substitutional Sb_Si at the coincidence-site interface of C54-structure TiSi₂(001) with a graphene bilayer, most stable site, one solute atom per 0.59 nm², matched at 1:4 surface cells, rotated by 0.1°, graphene strained by -2.8% and -3.4%, with a the shortest axis and c the longest by r²SCAN+rVV10 (remark: an idealized interface, with no sites tried inside the graphene) → nearest Ti neighbour distance from the Sb solute 2.70 Å, nearest Si neighbour distance from the Sb solute 2.74 Å, nearest C neighbour distance from the Sb solute 3.29 Å, Bader charge on the Sb solute atom -0.42 e, Hirshfeld-projected local moment on the Sb impurity atom 0.00 μB, Voronoi cell volume of the Sb solute 20.6 Å3